HoMnPS (space group C2/m) by r2SCAN+rVV10 => volumetric mass density 5.62 g cm⁻³, energy above the convex hull of competing phases 107 meV atom⁻¹
intermetallic ZrCoPd2 (space group P4_2/mmc) by r2SCAN meta-GGA => formation enthalpy -0.47 eV/atom
Zn2O (space group Cmc21) by r2SCAN meta-GGA => cell volume per atom 12.9 Å³ per atom
AgMnVO4 (space group Pnma) by r2SCAN+U => largest atomic magnetic moment 4.15 μB, saturation magnetisation μ_0M_s 0.00 T, energy change from FM to the most stable non-FM ordering -5 meV per magnetic atom
intermetallic K3NiPt5 (space group P-3m1) by r2SCAN meta-GGA => volumetric mass density 11.18 g cm⁻³, energy above the convex hull of competing phases 101 meV atom⁻¹, E_coh 4.13 eV/atom, density of states at the Fermi level 0.30 per eV per atom
Cu3GaTe4 (space group I-42m) by r2SCAN+rVV10 => magnetic moment per atom 0.00 Bohr magnetons per atom
ScVTe2 (scandium vanadium telluride) (space group P-3m1), (20-21)-oriented surface by r2SCAN+rVV10 => surface energy σ 0.82 J/m²
LaF3 (lanthanum fluoride) (space group P6_3/mmc) by r2SCAN meta-GGA => magnetic moment per atom 0.00 Bohr magnetons per atom
V7Co5H10 (vanadium cobalt hydride) (space group P4/mmm) by r2SCAN meta-GGA => magnetic moment per atom 0.47 Bohr magnetons per atom
bcc Co by r2SCAN meta-GGA => compression modulus 209 GPa; vs lab value: Co (P63/mmc): bulk modulus 191.4 GPa (isothermal)
intermetallic La2Th3 (space group Immm) by r2SCAN+rVV10 => magnetic moment per atom 0.00 Bohr magnetons per atom
CuPd2O3 (copper palladium oxide) (space group Cmme) by r2SCAN+U (remark: the magnetic order is undecided) => magnetic moment per atom 0.00 Bohr magnetons per atom
Co3MnSe4 (space group P2/m) by r2SCAN+rVV10 => volumetric mass density 6.95 g cm⁻³, energy above the convex hull of competing phases 84 meV atom⁻¹, E_coh 4.03 eV/atom, density of states at the Fermi level 0.24 per eV per atom
L10 NiPd, double counting: fixed, bands: r2scan, kelvin: 600 by r2SCAN+DMFT at 600 K with a fixed double counting, paramagnetic => energy gap from paramagnetic DMFT 0.0 eV, largest dynamically screened local magnetic moment along a single axis in the paramagnetic phase (DMFT) 0.52 μB, maximum instantaneous local moment along a single axis (DMFT) 1.04 μB
Al4C7 (aluminum carbide) (space group R-3m), no spin by r2SCAN+rVV10 => computed minimum direct band gap 0.58 eV
Li2V(PO4)F2 (space group Pna21) by r2SCAN+U => formation enthalpy -2.80 eV/atom
Gd3In5O12 (gadolinium indium oxide) (space group P-3m1), pair: Gd In by a learned potential, in random cells that it relaxed and DFT didn't => ordering energy ΔE_ord from a machine-learned interatomic potential, in cells optimised with that potential and not with DFT 91 meV atom⁻¹
Zr4TaB2 (zirconium tantalum boride) (space group I4/mcm) by r2SCAN meta-GGA => formation enthalpy -0.21 eV/atom
CaNi2O3(O2) (space group Pmmn) by HSE06 hybrid DFT => Young's modulus calculated with HSE06 113 GPa, G_HSE06 43 GPa, B (HSE06) 105 GPa, E/ρ 29.2 GPa cm³/g
BaLa2Mn3N6 (barium lanthanum manganese nitride) (space group C2) by r2SCAN meta-GGA => formation enthalpy -0.99 eV/atom
Mg2ZrO3 (magnesium zirconium oxide) (space group R-3) by r2SCAN meta-GGA => formation enthalpy -2.79 eV/atom
Si3B4 (space group C2/m) by r2SCAN meta-GGA => cell volume per atom 12.6 Å³ per atom
ThVN3 (space group R3c) by r2SCAN meta-GGA => volumetric mass density 9.07 g cm⁻³, energy above the convex hull of competing phases 5 meV atom⁻¹, E_coh 6.48 eV/atom
Mg2Cr2S5 (magnesium chromium sulfide) (space group Cmc2_1) by r2SCAN+rVV10 (remark: the magnetic order is undecided) => magnetic moment per atom 0.67 Bohr magnetons per atom